First-principles data

[rev-vdW-DF2//r²SCAN+rVV10] hydroxylated monoclinic HfO2(001), with 7.6 bridging OH per nm², reaction O-AlMe(OiPr)* + H2O → O-Al(OH)(OiPr)* + CH4 (co-reactant's ligand exchange; following O-H* + AlMe2(OiPr) → O-AlMe(OiPr)* + CH4; the grafted Al is bonded to two O and one OH of the surface), 1.06 nm² cell (remark: r2SCAN+rVV10 missed its lab check on barriers; the barrier may be largely the molecule's release from another site): ΔE‡ relative to the adsorbed reactants = 1.11 eV, E(TS) − E(separated reactants) = 0.12 eV, reverse energy barrier from the product state before desorption = 1.88 eV